Computed values

DFT (PBE) gives ScTiSi (P4/nmm, No. 129) a net magnetic moment of 0.00 μB per atom.
hybrid DFT (HSE06) gives SrBe₃O₄ (P6̄2c, No. 190) a net magnetic moment of 0.00 μB per atom.
r2SCAN+rVV10 gives Rb₂PaTaSe₆ (P2₁/c, No. 14) a net magnetic moment of 0.00 μB per atom.
r2SCANh predicts that Ra₂LaNbO₆ (C2/m, No. 12) has a net magnetic moment of 0.00 μB per atom.
r2SCAN+D4 gives BiSbTe3 (R3m) a net magnetic moment of 0.00 μB per atom.
DFT (PBE) gives Y₃CrAl₃Ge₂ (P6̄2m, No. 189) a net magnetic moment of 0.00 μB per atom.
DFT (r2SCAN) gives Na2ZrGe2O7 (P-1) a net magnetic moment of 0.00 μB per atom.
DFT (r2SCAN) gives NaZn₄As₃ (P3̄m1, No. 164) a net magnetic moment of 0.00 μB per atom.
r2SCAN+rVV10 predicts that Cs2Pa(O2)F5 (C2/c) has a net magnetic moment of 0.00 μB per atom.
DFT (PBE) predicts that SmSI (Pca2₁, No. 29) (remark: 4f moments left out) has a net magnetic moment of 0.00 μB per atom.
DFT (r2SCAN) gives HoAgSe₂ (P2₁/c, No. 14) (remark: 4f moments left out) a net magnetic moment of 0.00 μB per atom.
DFT (r2SCAN) predicts that Ba₂Be₃O₅ (P3̄c1, No. 165) has a net magnetic moment of 0.00 μB per atom.
hybrid DFT (HSE06) gives CsTlAl2O4 (F-43m) a net magnetic moment of 0.00 μB per atom.
DFT (r2SCAN) gives Y3Sc2Sn3 (P63/mcm) (remark: the magnetic order is undecided) a net magnetic moment of 0.09 μB per atom.
DFT (PBEsol) predicts that Ta2Ni9Be (P-3m1) has a net magnetic moment of 0.00 μB per atom.
DFT (r2SCAN) gives KLi(N₃)₂ (C2, No. 5) a net magnetic moment of 0.00 μB per atom.